Simulation summary

| Crystal | System | Method | Ga-Si bond length of the newly formed bond in the product [Å] | C-Si bond length of the newly formed bond in the product [Å] |
|---|---|---|---|---|
| otherwise H-passivated Si(001)-2×1 surface | reaction Ga(C2H5)3(g) → Ga(C2H5)2* + C2H5* (dissociative adsorption) at neighbouring atoms of two dimers in one row (bare Si and bare Si), 2.36 nm² cell | r2SCAN+rVV10 | 2.41 | 1.90 |